Computed values

## the first transition state in the aqueous cleavage of the Si-Ge bond of Si(OH)2F-GeH3 (a cluster model of SiGe) by OH⁻, 3 further explicit waters, etchant at 1 mol/L, associative path; at this point: Si-O forms
ωB97M-V/SMD//B3LYP-D4 results
Si-Ge WBO (bond to leaving group): 0.89
partial charge on the central Si from IAO population analysis: 1.60 e
IAO-derived partial atomic charge on the Ge being displaced: 0.13 e
WBI of the forming Si–O bond: 0.15

## the first transition state in the aqueous cleavage of the Si-Ge bond of Si(OH)2F-GeH3 (a cluster model of SiGe) by F⁻, 3 further explicit waters, etchant at 1 mol/L, associative path; at this point: Si-F forms
ωB97M-V/SMD//B3LYP-D4 results
Si-Ge WBO (bond to leaving group): 0.88
partial charge on the central Si from IAO population analysis: 1.61 e
IAO-derived partial atomic charge on the Ge being displaced: 0.13 e
WBI of the forming Si–F bond: 0.15

## intermediate in the aqueous cleavage of the Si-Ge bond of Si(GeH3)3-GeH3 (a cluster model of SiGe) by HF2⁻ with NH4⁺, 3 further explicit waters, etchant at 1 mol/L, its parts already together, direct path with no adduct; at this point: with the bond broken and a new group on the center
ωB97M-V/SMD//B3LYP-D4 results
Si-Ge WBO (bond to leaving group): 0.05
partial charge on the central Si from IAO population analysis: 0.63 e
IAO-derived partial atomic charge on the Ge being displaced: -0.28 e
Wiberg bond index (WBI) for the new Si-F bond: 0.55

## second transition state in the aqueous oxidation of the Si-Ge bond of SiH(GeH3)(OH)-GeH3 (a cluster model of SiGe) by peracetic acid with HF, 3 further explicit waters, etchant at 1 mol/L, its parts already together, multistep oxidation; at this point: Ge-O forms, Si-Ge breaks, O-O breaks and 2 H transfers
ωB97M-V/SMD//B3LYP-D4 results
Si-Ge WBO (bond to leaving group): 0.75
partial charge on the central Si from IAO population analysis: 0.92 e
IAO-derived partial atomic charge on the Ge being displaced: 0.16 e

## first transition state (TS1) in the aqueous reaction of H2O with Si(OH)3-Ge(GeH3)3 (SiGe model cluster, Si-Ge bond cleavage), 3 further explicit waters, in pure water, associative path; at this point: Si-O forms
ωB97M-V/SMD//B3LYP-D4 results
Si-Ge WBO (bond to leaving group): 0.86
partial charge on the central Si from IAO population analysis: 1.57 e
IAO-derived partial atomic charge on the Ge being displaced: -0.22 e
WBI of the forming Si–O bond: 0.22

## second transition state in the aqueous oxidation of the Si-Ge bond of Si(GeH3)(OH)F-GeH3 (a cluster model of SiGe) by peracetic acid, 3 further explicit waters, etchant at 1 mol/L, multistep oxidation; at this point: Ge-O forms, Si-Ge breaks and O-O breaks
ωB97M-V/SMD//B3LYP-D4 results
Si-Ge WBO (bond to leaving group): 0.71
partial charge on the central Si from IAO population analysis: 1.29 e
IAO-derived partial atomic charge on the Ge being displaced: 0.18 e

## first transition state in the aqueous oxidation of the Si-Ge bond of SiH(OH)2-GeH3 (a cluster model of SiGe) by H2O2 with HCl, 3 further explicit waters, etchant at 1 mol/L, its parts already together, multistep oxidation; at this point: Si-O forms and H transfer
ωB97M-V/SMD//B3LYP-D4 results
Si-Ge WBO (bond to leaving group): 0.92
partial charge on the central Si from IAO population analysis: 1.23 e
IAO-derived partial atomic charge on the Ge being displaced: 0.17 e
WBI of the forming Si–O bond: 0.26

## second intermediate of Si–Ge bond scission in SiF3–Ge(GeH3)3 (SiGe cluster model) by aqueous F⁻, 3 further explicit waters, etchant at 1 mol/L, associative path; at this point: adduct
ωB97M-V/SMD//B3LYP-D4 results
Si-Ge WBO (bond to leaving group): 0.71
partial charge on the central Si from IAO population analysis: 1.78 e
IAO-derived partial atomic charge on the Ge being displaced: -0.24 e
Wiberg bond index (WBI) for the new Si-O bond: 0.35